crystal, symmetry, case, functional, remark, ¹¹⁵In hyperfine A-tensor eigenvalue with the smallest absolute value [MHz], ¹¹⁵In A-tensor principal component (middle in magnitude) [MHz], largest-magnitude principal component of the indium-115 hyperfine interaction [MHz]
bixbyite diindium trioxide, Ia-3, "C–Ga defect pair (CO–GaIn), charge +3, spin 1/2, on the In site with 6 O at a mean 2.19 Å, about C1 symmetry, nucleus: In with 5 O at 2.08 to 2.29 Å, 6.24 Å from the atom with the most spin", HSE06 hybrid DFT, probably depends on the cell's size; the isotropic part lacks core polarization, 249, 249, 254